[SevenNet-0 (machine-learned potential)] AlIn6PSb6 (Imm2, no. 44): energy of formation = -0.12 eV per atom